Calculated properties

formula; symmetry; system; theory; remark; defect formation energy [eV]
PtSn2S2Se4; P3m1; neutral selenium vacancy (V_Se) (site 3 of 4), supercell size: 63 atoms, reference: pure elements; optB88-vdW; doubtful: it includes the strain energy of another functional's geometry; 1.98
AgPd2Zr; P4/mmm; neutral silver vacancy (V_Ag), supercell size: 32 atoms, reference: pure elements; PET-MAD-S 1.6 (machine-learned potential); -; 1.01
CoPt6Ni5; P4/mmm; neutral Pt vacancy (next to 2 Co, 6 Ni and 4 Pt), 48-atom cell, from the pure elements; DFT (r2SCAN); -; 1.85
Zr2TaGe2; P4/mbm; neutral Zr vacancy, 40-atom cell, from the pure elements; PET-MAD-S 1.6 (machine-learned potential); -; 3.44
Sn3Au8Ca3; P-1; neutral calcium vacancy (V_Ca) (next to 12 Au and 4 Sn), supercell size: 28 atoms, reference: pure elements; DFT (PBEsol); -; 3.10
CrCuAl; P4/nmm; neutral Cu-on-Al antisite, 24-atom cell, from the pure elements; PET-OMat-S (machine-learned potential); -; 0.96
ordered Hf2Se0.5S0.5; P-6m2; neutral oxygen interstitial defect (O_i), supercell size: 24 atoms, reference: pure elements; hybrid DFT (HSE06); doubtful: it includes the strain energy of another functional's geometry; -4.85
Al3InP2As2; P-4m2; neutral aluminum vacancy (V_Al) (next to 4 P), supercell size: 32 atoms, reference: pure elements; DFT (PBEsol); -; 4.67
In3AsSb2; Cm; neutral antisite arsenic on the antimony sublattice (As_Sb) (next to 5 In and 1 Sb), supercell size: 24 atoms, reference: pure elements; DFT (PBEsol); -; 0.00
ordered AgBr0.75I0.25; I-42m; neutral antisite bromine on the iodine sublattice (Br_I), supercell size: 32 atoms, reference: pure elements; PET-OMat-S (machine-learned potential); -; -0.17
TiNb2Ge6; C222; neutral Ge vacancy (next to 5 Ge, 2 Nb and 3 Ti), 36-atom cell, from the pure elements; DFT (r2SCAN); -; 1.77
SnHgEuS4; Ama2; neutral antisite tin on the mercury sublattice (Sn_Hg), supercell size: 28 atoms, reference: pure elements; DFT (PBEsol); -; -0.22
WCoYNaO6; P2_1; neutral yttrium vacancy (V_Y), supercell size: 40 atoms, reference: pure elements; DFT-LDA; doubtful: it includes the strain energy of another functional's geometry; 9.99
Ag2K3RbSb2; Pm; neutral potassium vacancy (V_K) (site 3 of 3), supercell size: 32 atoms, reference: pure elements; hybrid DFT (HSE06); doubtful: it includes the strain energy of another functional's geometry; 1.81
Bi3Te2Se; P-3m1; neutral antisite tellurium on the selenium sublattice (Te_Se), supercell size: 36 atoms, reference: pure elements; BEEF-vdW; doubtful: it includes the strain energy of another functional's geometry; 0.57
ordered Cd0.75Zn0.25S; P3m1; neutral sulfur vacancy (V_S) (site 2 of 8), supercell size: 48 atoms, reference: pure elements; DFT (r2SCAN); -; 2.84
Ge7C; Imm2; neutral Ge vacancy (site 7 of 7), 32-atom cell, Ge-rich; hybrid DFT (HSE06); doubtful: it includes the strain energy of another functional's geometry; 1.60
Cr2CaB6; Immm; neutral boron vacancy (V_B) (site 2 of 2), supercell size: 27 atoms, reference: pure elements; DFT (r2SCAN); -; 2.45
CuScCaSe3; P2_1/m; neutral scandium vacancy (V_Sc), supercell size: 24 atoms, reference: pure elements; DFT (r2SCAN); -; 6.68
GeSi3C3Sn; P3m1; neutral Ge interstitial, 48-atom cell, from the pure elements; DFT (r2SCAN); doubtful: the cells may differ in a second way, such as a distortion that only some of them made, so their differences needn't come from the stated change; 1.59
Ga8P3As2Sb3; P3m1; neutral gallium vacancy (V_Ga) (next to 4 P), supercell size: 48 atoms, reference: pure elements; rev-vdW-DF2; doubtful: it includes the strain energy of another functional's geometry; 3.54
TiIn2O5; Cmcm; neutral titanium vacancy (V_Ti), supercell size: 32 atoms, reference: pure elements; SevenNet-0 (machine-learned potential); -; 11.72
TaSiC2; R3m; neutral carbon vacancy (V_C) (site 6 of 8), supercell size: 48 atoms, reference: pure elements; DFT (PBEsol); -; 0.43
Mg3Cd5S8; R3m; neutral Mg-on-Cd antisite (site 2 of 5), 48-atom cell, from the pure elements; DFT (r2SCAN); -; -1.73
SrCa3Mg4; P4/mmm; neutral Ca vacancy (site 1 of 3), 32-atom cell, from the pure elements; OFR2; doubtful: it includes the strain energy of another functional's geometry; 1.67
Al2AgZr2; P4/mbm; neutral antisite silver on the zirconium sublattice (Ag_Zr), supercell size: 40 atoms, reference: pure elements; hybrid DFT (HSE06); doubtful: it includes the strain energy of another functional's geometry; 1.84
ordered PbS0.75Se0.25; P2/m; neutral sulfur vacancy (V_S) (site 1 of 3), supercell size: 32 atoms, reference: pure elements; DFT-LDA; doubtful: it includes the strain energy of another functional's geometry; 2.46
ordered Zr0.5Ti1.5Ge; I4mm; neutral zirconium vacancy (V_Zr), supercell size: 30 atoms, reference: pure elements; PET-OMat-S (machine-learned potential); -; 3.85
Sn2Pb3MgSe6; P3m1; neutral selenium vacancy (V_Se) (site 5 of 6), supercell size: 36 atoms, reference: pure elements; DFT (r2SCAN); -; 2.45
AgPt6Hf; P4/mmm; neutral hafnium vacancy (V_Hf), supercell size: 32 atoms, reference: pure elements; AM05; doubtful: it includes the strain energy of another functional's geometry; 6.33
CoIrTa4; P4/mcc; neutral tantalum vacancy (V_Ta), supercell size: 24 atoms, reference: pure elements; r2SCAN+rVV10; -; 3.79
VW3S7Te; P3m1; neutral antisite tellurium on the sulfur sublattice (Te_S) (site 2 of 7), supercell size: 36 atoms, reference: pure elements; r2SCAN+D3(BJ)-ATM; -; 1.47